Calculated properties

crystal; theory; shortest distance to an H atom at the transition state of the lowest-barrier hop [angstrom]; Δz from the clean surface's topmost atom, at the saddle point of the hop with the lowest activation energy [angstrom]; net Bader charge at the saddle point of the lowest-energy hopping path [e]; magnitude of the adatom's Hirshfeld magnetic moment (spin only) at the easiest hop's transition state [μB]
one Ga adatom on H-terminated Ru(0001) with H in every fcc hollow; r2SCAN+rVV10; 2.17; 1.61; 0.49; 0.00